compound  space group  system  functional  result
Rh5Pt3  Cmmm, #65  -  r2SCAN  lightness (L*) 92; redness (a*) 0.00; CIELAB yellow-blue coordinate b* 3; CIELAB chroma 3
Cs3K2AgBi2  R-3m, #166  -  r²SCAN+rVV10  average Bader volume of Cs 41.6 Å³; average Bader volume of K 25.2 Å³; average Bader volume of Ag 32.4 Å³; average Bader volume of Bi 65.2 Å³
Cs2TiI4F2  C2/m, #12  -  r²SCAN + SOC  energy separation of the spin-split valence bands 0.00 meV; coefficient α of the SOC-induced valence-band spin splitting 0.00 eV Å; energy separation of the spin-split conduction bands 0.00 meV; conduction-band spin-splitting coefficient α 0.00 eV Å
perovskite ErCrO3  -  -  r²SCAN+U  shear modulus μ 109 GPa; Young modulus 279 GPa; transverse contraction ratio 0.28; density 8.27 g cm⁻³; K 213 GPa; AU 0.13
Ru4PdGa5  P4/mmm, #123  -  r2SCAN  free-carrier plasma frequency 5.62 eV; RMS Fermi velocity 5.09 ×10⁵ m/s; λ × ρ0 9.78 ×10⁻¹⁶ Ω m²; minimum plasma energy ħω_p 4.04 eV; highest plasma frequency ωp in any direction 6.27 eV; resistivity scaling figure of merit ρλ for the best axis 7.66 ×10⁻¹⁶ Ω m²
Ba2CuPaS5  Cmc21  -  r²SCAN+rVV10 shifted to the HSE06 gap  real part of the refractive index for E ∥ a at 589 nm 2.72; index of refraction for b-polarized light (589 nm) 2.80; refractive index at 589 nm for light polarized along c 2.54
K2RuOF4  Pbam  99Ru Mössbauer spectrum  r2SCAN  isomer shift at Ru nuclei with respect to a metallic Ru absorber -0.34 mm/s; Ru quadrupole coupling constant 0.14 mm/s; principal EFG component Vzz at the Ru site 1.85 ×10²¹ V/m²; EFG asymmetry parameter η at the Ru site 0.33
ScFeCoSi2  I-4m2, #119  -  r2SCAN  resistivity × MFP, worst axis 15.8 ×10⁻¹⁶ Ω m²
V3S4  C2/m, #12  -  r2SCAN  K0 84 GPa
AmSb  Fm-3m  -  r²SCAN+rVV10  shear modulus μ 24.1 GPa; Young modulus 62.2 GPa; transverse contraction ratio 0.29; density 9.50 g cm⁻³; K 49.6 GPa; AU 4.5
ordered W0.5Mo0.5Ni3  Pmm2, #25  -  r2SCAN  DOS at EF with SOC 0.68 per eV per atom
Sm3Cu4Ge4  Immm, #71  -  r2SCAN  lightness (L*) 73; redness (a*) 2; CIELAB yellow-blue coordinate b* -2; CIELAB chroma 3